## tetragonal Mo1 Sc2 Si2 (space group P4/mbm), (100) slab, 13.3 Å film
r2SCAN+SOC results
remark: doubtful: it includes the strain energy of another functional's geometry
specific surface energy: 2.34 J/m2

## tetragonal Al5 Pt4 Rh1 (space group P4/m), (110) slab, 4.8 Å film
HSE06 hybrid DFT results
remark: doubtful: it includes the strain energy of another functional's geometry
specific surface energy: 1.82 J/m2

## tetragonal Cd1 K2 S4 Sn1 (space group I4̄2m), (100) slab, 15.4 Å film
GGA-PBEsol results
specific surface energy: 0.23 J/m2

## perovskite sodium iron trifluoride, (100) slab, 8.5 Å film
WC results
remark: doubtful: it includes the strain energy of another functional's geometry
specific surface energy: 0.57 J/m2

## rhombohedral Au1 Ni1 Pd2 (space group R3̄m), (112̄0) slab, 6.9 Å film
GGA-PBEsol results
specific surface energy: 1.77 J/m2

## rhombohedral Ni5 Pt3 (space group R3m), (112̄0) slab, 6.6 Å film
MEAM (force field) results
specific surface energy: 1.92 J/m2

## monoclinic Hf4 S1 (space group P2/c), (001) slab, 8.6 Å film
r2SCAN meta-GGA results
specific surface energy: 2.19 J/m2

## tetragonal Fe2 Mn1 Ni2 Pt1 (space group P4mm), (110) slab, 7.4 Å film
PET-OMat-S (machine-learned potential) results
remark: not the ground state
specific surface energy: 2.04 J/m2

## orthorhombic cobalt phosphosulfide (space group Pmn2₁), (010) slab, 4.4 Å film
mBEEF results
remark: doubtful: it includes the strain energy of another functional's geometry
specific surface energy: 1.41 J/m2

## rhombohedral Ag1 O1 Se1 Y1 (space group R3̄m), (112̄0) slab, 3.9 Å film
HSE06 hybrid DFT results
specific surface energy: 0.51 J/m2

## rhombohedral La1 S1 Se1 Y1 (space group R3m), (112̄0) slab, 8.0 Å film
GGA-PBEsol results
specific surface energy: 1.09 J/m2

## monoclinic Cu1 Ni3 (space group C2/m), (010) slab, 4.9 Å film
GGA-PBEsol results
specific surface energy: 2.57 J/m2

## tetragonal Ba1 Co1 Si1 (space group P4/nmm), (100) slab, 3.9 Å film
r2SCAN meta-GGA results
specific surface energy: 0.96 J/m2

## cubic Al1 Y2 Zn1 (space group Fm3̄m), (110) slab, 12.6 Å film
r2SCAN+D3(BJ)-ATM+SOC results
specific surface energy: 1.36 J/m2

## hexagonal Pb1 Yb1 Zn1 (space group P6₃mc), (101̄0) slab, 4.1 Å film
DFT-LDA results
remark: doubtful: it includes the strain energy of another functional's geometry
specific surface energy: 1.08 J/m2

## monoclinic Br1 Cl1 H1 Na1 (space group Cm), (010) slab, 8.8 Å film
PBEsol+D3(BJ) results
remark: doubtful: it includes the strain energy of another functional's geometry
specific surface energy: 0.27 J/m2

## rhombohedral ordered Mg₀.₄Cd₀.₆S (space group R3̄m), (112̄0) slab, 7.5 Å film
r2SCAN meta-GGA results
specific surface energy: 0.78 J/m2

## orthorhombic Ge1 Si2 Ti2 V1 (space group Cmmm), (100) slab, 10.6 Å film
PET-MAD-S 1.6 (machine-learned potential) results
specific surface energy: 1.49 J/m2

## tetragonal Cd1 Se2 Sn1 (space group P4/mmm), (110) slab, 11.6 Å film
WC results
remark: doubtful: it includes the strain energy of another functional's geometry
specific surface energy: 0.28 J/m2

## monoclinic Ag1 Au6 In3 (space group P2₁/m), (010) slab, 4.6 Å film
GGA-PBEsol results
specific surface energy: 0.82 J/m2

## NbW2 (space group Cmmm), (010) surface, 13.5 Å film
HISS results
remark: doubtful: it includes the strain energy of another functional's geometry
specific surface energy: 3.36 J/m2

## cubic Al1 Co1 Ir1 Mg1 (space group F4̄3m), (110) slab, 8.4 Å film
HSE06 hybrid DFT results
remark: doubtful: it includes the strain energy of another functional's geometry
specific surface energy: 1.04 J/m2

## rhombohedral As1 Cd1 Ga1 S1 (space group R3m), (112̄0) slab, 16.2 Å film
GGA-PBEsol results
specific surface energy: 0.53 J/m2

## YPdAl (space group Pnma), (001) surface, 11.5 Å film
r2SCAN meta-GGA results
specific surface energy: 1.53 J/m2